Compound & Space group & System & Method & Remark & Result \\
\hline
ZrAl2Si & I-4m2 & - & r2SCAN meta-GGA & - & density 4.38 g/cm³; energy above competing phases 52 meV/atom; cohesive energy 4.85 eV/atom; states at Fermi level 0.21 per eV per atom \\
film of Al on a-HfSiO4 & - & - & r2SCAN meta-GGA & a learned potential made the glass; this method failed a lab check: effective work function on HfO₂ & effective work function 3.91 eV \\
CuInTe2(110)/ZnTe(110) junction & - & - & r2SCAN+rVV10 & - & work of separation 0.890 J/m²; shortest distance across 2.55 Å; interface dipole 0.00260 eV \\
CaF2(111)/Al5C3N(0001) junction & - & - & r2SCAN+rVV10 & - & work of separation 0.452 J/m²; shortest distance across 1.87 Å; interface dipole -1.03 eV \\
Ag(111)/SiO2(101) (I-42d) junction & - & - & r2SCAN+rVV10 & - & shortest distance across 2.27 Å \\
lithium tantalum nitride (LiTa4N3) & R-3m & - & r2SCAN meta-GGA & - & theoretical band gap 0.00 eV \\
HfRuRh2In2 & P4mm & - & DFT (PBEsol) & - & bulk modulus 187 GPa \\
Nb(110) bonded to tetragonal zirconia-structured HfO2(101) & - & - & r2SCAN+rVV10 with HSE06 band edges & - & electron barrier 1.88 eV \\
ZnTe(110)/CaPtO3(110) junction & - & - & r2SCAN+rVV10 with HSE06 band edges & - & valence offset (film less substrate) 0.449 eV; conduction offset (film less substrate) -0.626 eV \\
AgI(110)/MgSe2(110) junction, lattice match 2 & - & - & r2SCAN+rVV10 with HSE06 band edges & - & valence offset (film less substrate) 0.263 eV; conduction offset (film less substrate) -0.126 eV \\
tetragonal ZrO2(001)/ZrSe3(001) junction & - & - & r2SCAN+rVV10 with HSE06 band edges & - & valence offset (film less substrate) -2.28 eV; conduction offset (film less substrate) 2.46 eV \\
Fm-3m Li2O(111) on Pnma Ca3AsN(110) & - & - & r2SCAN+rVV10 with HSE06 band edges & - & valence offset (film less substrate) -2.97 eV; conduction offset (film less substrate) 2.07 eV \\
P4/nmm LaOCl(001) on Fm-3m PbS(100) & - & - & r2SCAN+rVV10 & - & work of separation 0.424 J/m²; shortest distance across 2.99 Å; interface dipole 0.246 eV \\
Cu(110)/Cu3Sn(100) junction & - & - & r2SCAN+rVV10 & - & work of separation 2.71 J/m²; shortest distance across 2.41 Å; contact potential -0.157 eV \\
interface between Yb3Si5 and SiGe(001) & - & - & r2SCAN with HSE06 band edges & - & electron barrier 0.309 eV; hole barrier 0.725 eV \\
Ru(0001) bonded to BeO(11−20) & - & - & r2SCAN+rVV10 with HSE06 band edges & - & electron barrier 5.32 eV \\
RbI(100)/AgYTe2(001) junction & - & - & r2SCAN+rVV10 with HSE06 band edges & - & valence offset (film less substrate) -1.61 eV; conduction offset (film less substrate) 1.56 eV \\
Cr3C2(001)/ZnAl2O4(110) junction & - & - & r2SCAN+rVV10 & this method failed a lab check: work of separation & work of separation 1.91 J/m² \\
orthorhombic CaHfO3 & Pnma & - & r2SCAN meta-GGA & - & bulk modulus 170 GPa \\
Fm-3m KI(100) on Ia-3 Sc2O3(100), fit 2 & - & - & r2SCAN+rVV10 with HSE06 band edges & - & valence offset (film less substrate) 1.18 eV; conduction offset (film less substrate) 0.201 eV \\
ErCo2B2 & I4/mmm & (105) surface, no spin & r2SCAN meta-GGA & - & surface energy 2.37 J/m2 \\
Y2C(10-14)/CoSi2(110) junction, lattice match 3 & - & - & r2SCAN+rVV10 & - & work of separation 2.61 J/m²; shortest distance across 1.91 Å; contact potential -2.20 eV \\
Mg(0001)/LiPb(10-11) junction & - & - & r2SCAN+rVV10 & - & work of separation 1.13 J/m²; shortest distance across 2.90 Å; contact potential -0.160 eV \\
IrTe2/antimonene monolayer & - & - & r2SCAN+rVV10 with HSE06 band edges & this method failed a lab check: a barrier's change between two contacts, against spectra & electron barrier 0.942 eV; hole barrier 0.528 eV \\